First-principles data

Crystal	Space group	Method	Formation energy [eV per atom]
Lu3AgSiS7	P63, no. 173	r²SCANh	-1.6
CrVO4 (chromium vanadium oxide)	I41md, no. 109	PBE+U	-2.3
KBaFe2O6 (potassium barium iron oxide)	P4/mmm, no. 123	r2SCAN	-1.7
YTi2Ga4 intermetallic	I4/mmm, no. 139	PBE	-0.5
γ′-TiCo3	-	r2SCAN	-0.2
Yb2O2Se	P-3m1, no. 164	r2SCAN	-3.0
BaSc2ZrS6 (barium scandium zirconium sulfide)	P312, no. 149	r²SCAN+rVV10	-2.2
Na6FeCl8 (sodium iron chloride)	Fm-3m, no. 225	r²SCAN+rVV10	-1.9